Nb6C5H (No. 12) by r2SCAN → net magnetic moment 0.0 μB/atom
Hf4B2BiS (P-6m2) by r2SCAN → net magnetic moment 0.0 μB/atom
Cu2In3Ga (P-4m2) by r2SCAN → net magnetic moment 0.0 μB/atom
YSbTe4 (No. 6) by optB86b-vdW → net magnetic moment 0.0 μB/atom